MoVP2 [P-3m1, trigonal] by PET-MAD-S 1.6 (machine-learned potential) => shear modulus (VRH average) 144.8 GPa, VRH-averaged elastic modulus E 345.4 GPa, highest Γ-point phonon frequency of the simulation cell 444.0 cm^-1, ΔE vs. P63/mmc order 26.94 meV atom⁻¹, isotropic Poisson ratio (VRH) 0.193, polycrystalline longitudinal sound velocity 7.789 km s⁻¹
HgMn3S2Te2 [R3m] by MACE-MPA-0 (machine-learned potential) => shear modulus (VRH average) 14.65 GPa, VRH-averaged elastic modulus E 38.62 GPa, c11 61.14 GPa, c12 28.71 GPa, c13 19.38 GPa, c33 61.96 GPa
Rb2GeH5F [I4mm, tetragonal] by PET-MAD-S 1.6 (machine-learned potential) => shear modulus (VRH average) 8.28 GPa, VRH-averaged elastic modulus E 21.31 GPa, c11 33.98 GPa, c12 10.34 GPa, c13 10.27 GPa, c33 22.81 GPa
Au4PtSr [P-6m2, hexagonal] by SevenNet-l3i5 (machine-learned potential) => shear modulus (VRH average) 30.31 GPa, VRH-averaged elastic modulus E 82.94 GPa, c11 129.6 GPa, c12 76.45 GPa, c13 91.95 GPa, c33 190.2 GPa
FeSiAl [I4mm, tetragonal] by PET-OMat-S (machine-learned potential) => shear modulus (VRH average) 87.04 GPa, VRH-averaged elastic modulus E 214.8 GPa, c11 194.0 GPa, c12 102.6 GPa, c13 102.4 GPa, c33 208.7 GPa
PdCd2Ba [Cmcm, orthorhombic] by PET-OMat-S (machine-learned potential) => shear modulus (VRH average) 18.13 GPa, VRH-averaged elastic modulus E 45.72 GPa, isotropic Poisson ratio (VRH) 0.261, polycrystalline longitudinal sound velocity 2.811 km s⁻¹, polycrystalline shear wave velocity 1.598 km s⁻¹, θD from the mean sound velocity 175.4 K
SnInLa4Ge4 [P4/m, tetragonal] by PET-OMat-S (machine-learned potential) => shear modulus (VRH average) 26.50 GPa, VRH-averaged elastic modulus E 68.86 GPa, c11 72.87 GPa, c12 42.68 GPa, c13 47.41 GPa, c33 103.4 GPa
AuFe4Ta [F-43m, cubic] by r²SCAN (remark: doubtful) => shear modulus (VRH average) 59.89 GPa, VRH-averaged elastic modulus E 160.1 GPa, c11 193.0 GPa, c12 148.2 GPa, c44 112.8 GPa, isotropic Poisson ratio (VRH) 0.337
Zn5PbTe6 [P3m1, trigonal] by SevenNet-0 (machine-learned potential) => shear modulus (VRH average) 10.43 GPa, VRH-averaged elastic modulus E 28.67 GPa, c11 56.23 GPa, c12 29.27 GPa, c13 26.57 GPa, c33 65.35 GPa
Mo2TiSi3C6 [P3m1, trigonal] by PET-OMat-S (machine-learned potential) => shear modulus (VRH average) 61.71 GPa, VRH-averaged elastic modulus E 167.6 GPa, c11 309.6 GPa, c12 114.6 GPa, c13 133.7 GPa, c33 403.2 GPa
SnVO4 [Pmc2_1, orthorhombic] by CHGNet 0.3.0 (machine-learned potential) => shear modulus (VRH average) 26.25 GPa, VRH-averaged elastic modulus E 69.94 GPa, isotropic Poisson ratio (VRH) 0.332, polycrystalline longitudinal sound velocity 4.511 km s⁻¹, polycrystalline shear wave velocity 2.260 km s⁻¹, θD from the mean sound velocity 324.5 K
Ag3Ta [Fm-3m, cubic] by PET-OMAD-S (machine-learned potential) => shear modulus (VRH average) 29.65 GPa, VRH-averaged elastic modulus E 83.62 GPa, c11 247.6 GPa, c12 62.68 GPa, c13 153.8 GPa, c33 157.7 GPa
TaLaSr2O6 [R-3, rhombohedral] by MACE-MPA-0 (machine-learned potential) => shear modulus (VRH average) 51.82 GPa, VRH-averaged elastic modulus E 135.7 GPa, c11 211.3 GPa, c12 98.99 GPa, c13 67.04 GPa, c33 185.3 GPa
RbGaHf2O6 [P4/mmm] by MACE-MPA-0 (machine-learned potential) => shear modulus (VRH average) 75.51 GPa, VRH-averaged elastic modulus E 191.8 GPa, c11 278.6 GPa, c12 81.09 GPa, c13 51.56 GPa, c33 324.1 GPa
AgSrBaSb [F-43m, cubic] by PET-MAD-S 1.6 (machine-learned potential) => shear modulus (VRH average) 16.79 GPa, VRH-averaged elastic modulus E 43.01 GPa, c11 66.52 GPa, c12 15.75 GPa, c44 12.66 GPa, isotropic Poisson ratio (VRH) 0.281
AlAuGeSe4 [I-4, tetragonal], lattice fixed to that of AuAlSiSe4 by r²SCAN => shear modulus (VRH average) 20.87 GPa, VRH-averaged elastic modulus E 54.51 GPa, c11 64.68 GPa, c12 33.33 GPa, c13 39.90 GPa
In4Al3P5As2 [R3m] by PET-MAD-S 1.6 (machine-learned potential) => shear modulus (VRH average) 33.87 GPa, VRH-averaged elastic modulus E 87.02 GPa, c11 118.4 GPa, c12 45.44 GPa, c13 36.85 GPa, c33 131.3 GPa
orthorhombic VCaO3 by PET-OMAD-S (machine-learned potential) => shear modulus (VRH average) 99.24 GPa, VRH-averaged elastic modulus E 254.4 GPa, isotropic Poisson ratio (VRH) 0.282, polycrystalline longitudinal sound velocity 8.594 km s⁻¹, polycrystalline shear wave velocity 4.736 km s⁻¹, θD from the mean sound velocity 719.1 K [observed: Debye temperature = 368 K]
Ga2AuAgTe8 [P-1, triclinic] by PET-MAD-S 1.6 (machine-learned potential) => shear modulus (VRH average) 16.82 GPa, VRH-averaged elastic modulus E 43.60 GPa, isotropic Poisson ratio (VRH) 0.296, polycrystalline longitudinal sound velocity 2.812 km s⁻¹, polycrystalline shear wave velocity 1.514 km s⁻¹, θD from the mean sound velocity 166.5 K
Ba2SnBi2 [Cmc21] by PET-OMat-S (machine-learned potential) => shear modulus (VRH average) 10.46 GPa, VRH-averaged elastic modulus E 27.13 GPa, isotropic Poisson ratio (VRH) 0.297, polycrystalline longitudinal sound velocity 2.371 km s⁻¹, polycrystalline shear wave velocity 1.274 km s⁻¹, θD from the mean sound velocity 122.0 K
V2LiNaS4 [P-3m1, trigonal] by PET-OMAD-S (machine-learned potential) => shear modulus (VRH average) 53.67 GPa, VRH-averaged elastic modulus E 132.5 GPa, c11 174.0 GPa, c12 56.08 GPa, c13 38.33 GPa, c33 141.0 GPa
MnTiSb [P4/nmm, tetragonal] by SevenNet-l3i5 (machine-learned potential) => shear modulus (VRH average) 25.90 GPa, VRH-averaged elastic modulus E 72.78 GPa, c11 194.0 GPa, c12 93.48 GPa, c13 102.7 GPa, c33 166.4 GPa
YGeTaO6 [P-31c, trigonal], lattice fixed to that of YTiTaO6 by r²SCAN => shear modulus (VRH average) 76.74 GPa, VRH-averaged elastic modulus E 197.4 GPa, c11 307.6 GPa, c12 131.9 GPa, c13 94.55 GPa
Ba2CoNi3P8 [P-4m2] by SevenNet-l3i5 (machine-learned potential) => shear modulus (VRH average) 33.27 GPa, VRH-averaged elastic modulus E 89.17 GPa, c11 145.0 GPa, c12 74.36 GPa, c13 67.04 GPa, c33 131.5 GPa